Computed values

We ran r2SCAN+rVV10 on CF2 on unpassivated, bare Ti(0001) (coverage 0.84 per nm², intact) (remark: the slab's magnetism is unchecked; the slab's magnetism is probably much exaggerated; at best metastable, as a reacted form is lower in r2SCAN+rVV10; some Bader basins are ill defined) and found that its Bader net charge on the adsorbed molecule or its fragments is -1.29 e. When InMe3 adsorbed on bare rutile TiO2(110) (coverage 0.87 per nm², intact) is calculated with r2SCAN+rVV10 (remark: at best metastable, as a reacted form is lower in r2SCAN+rVV10), the Bader net charge on the adsorbed molecule or its fragments is 0.04 e and the VL shift upon adsorption is -0.01 eV. We ran rev-vdW-DF2 on BH3 on B-precovered Ir(111) (21.3 B/nm²) (1.03 nm² cell) (remark: the surface itself rearranges; the search may have missed a lower arrangement of the layer) and found that its net adsorbate charge (Bader partitioning of the electron density) is -0.52 e, its Δφ on adsorption is -0.24 eV and its highest adsorbate normal-mode frequency (harmonic approximation) is 2573 cm-1. We ran r2SCAN+rVV10 on BMe3 adsorbed on Si(100)-(2×1), with one Cl on each dimer atom (coverage 0.85 per nm², intact) and found that its Bader net charge on the adsorbed molecule or its fragments is 0.00 e and its VL shift upon adsorption is 0.01 eV. We ran rev-vdW-DF2 on cyclo[CCCCHCHCH]* on Ru(10-15) and found that its net adsorbate charge (Bader partitioning of the electron density) is -0.97 e, its Δφ on adsorption at 1.35 nm² per adsorbate is -0.32 eV and its highest adsorbate normal-mode frequency (harmonic approximation) is 3087 cm-1. When cyclo[C(CHCH2)CCCHCH] adsorbed on Si-terminated NiSi2(111) is calculated with rev-vdW-DF2, the net adsorbate charge (Bader partitioning of the electron density) is -2.20 e, the Δφ on adsorption at 1.15 nm² per adsorbate is -0.45 eV and the highest adsorbate normal-mode frequency (harmonic approximation) is 3102 cm-1. When Pt(MeCp)Me3 adsorbed on TiN(111), with a full layer of NH in the places of the next N (coverage 1.08 per nm², intact) is calculated with r2SCAN+rVV10 (remark: an idealized termination), the Bader net charge on the adsorbed molecule or its fragments is 0.00 e and the ΔΦ is 0.09 eV. We ran rev-vdW-DF2 on CH3CH2CH adsorbate on Al3Ti(110), Al-terminated and found that its net adsorbate charge (Bader partitioning of the electron density) is -1.46 e, its Δφ on adsorption at 1.4 nm² per adsorbate is -0.16 eV and its highest adsorbate normal-mode frequency (harmonic approximation) is 3005 cm-1. We ran rev-vdW-DF2 on CN on Mo(321) and found that its net adsorbate charge (Bader partitioning of the electron density) is -1.45 e, its Δφ on adsorption at 1.11 nm² per adsorbate is 0.09 eV and its highest adsorbate normal-mode frequency (harmonic approximation) is 1241 cm-1. We ran rev-vdW-DF2 on HCOO on W(110) and found that its net adsorbate charge (Bader partitioning of the electron density) is -1.55 e, its Δφ on adsorption at 1.14 nm² per adsorbate is -0.10 eV and its highest adsorbate normal-mode frequency (harmonic approximation) is 2952 cm-1. We ran rev-vdW-DF2 on NH2NH(ads) on CH2CHCH2-precovered Rh(111) with a CH2CHCH2 areal density of 2.0 × 10^14 cm⁻² (1.01 nm² cell) and found that its net adsorbate charge (Bader partitioning of the electron density) is -0.19 e, its Δφ on adsorption is -0.72 eV and its highest adsorbate normal-mode frequency (harmonic approximation) is 3360 cm-1. We ran rev-vdW-DF2 on CH2N adsorbed on Si-terminated C49-TiSi2(021) (axes a < c < b) and found that its net adsorbate charge (Bader partitioning of the electron density) is -1.41 e, its Δφ on adsorption at 1.36 nm² per adsorbate is -0.26 eV and its highest adsorbate normal-mode frequency (harmonic approximation) is 3010 cm-1. When CO adsorbed on (100)-oriented, Co/Si-terminated CoSi after prior adsorption of 9.4 SiCl per nm² (1.17 nm² cell) is calculated with rev-vdW-DF2 (remark: the layer rearranges into a higher form than its reference, and a lower one may exist), the net adsorbate charge (Bader partitioning of the electron density) is -0.26 e, the Δφ on adsorption is -0.01 eV and the highest adsorbate normal-mode frequency (harmonic approximation) is 1990 cm-1. When Ti(CH2)/TiSi(210) (Si termination, lattice parameters b < c < a) is calculated with rev-vdW-DF2, the net adsorbate charge (Bader partitioning of the electron density) is -0.23 e, the Δφ on adsorption at 0.97 nm² per adsorbate is -0.88 eV and the highest adsorbate normal-mode frequency (harmonic approximation) is 2916 cm-1. When MeSH adsorbed on bare monoclinic WO3(001) (coverage 0.92 per nm², intact) is calculated with r2SCAN+rVV10, the Bader net charge on the adsorbed molecule or its fragments is 0.15 e and the VL shift upon adsorption is -0.61 eV. When adsorbed OH on tetragonal MoSi2(112) (Si termination, 7.3 O/nm² preadsorbed) (1.24 nm² cell) is calculated with rev-vdW-DF2 (remark: the surface itself rearranges; the layer rearranges into a lower form than its reference; the layer has a lower arrangement that the search missed; may include a further rebuilding of the surface), the net adsorbate charge (Bader partitioning of the electron density) is -0.85 e, the Δφ on adsorption is -0.40 eV and the highest adsorbate normal-mode frequency (harmonic approximation) is 3584 cm-1.